Computed values

[SOGGA] BaAu2AlSn (P4/nmm), neutral Sn-on-Au antisite (9-fold site), 30-atom cell (remark: doubtful: a label or description may not fit the structure that was computed): density of electronic states g(E) within roughly 0.4 eV on either side of the Fermi level = 0.503 states/eV per atom
[MACE-MPA-0 (machine-learned potential)] CrNiP (P-62m), neutral P vacancy (9-fold site), 27-atom cell, from the pure elements: formation energy E_f = 2.56 eV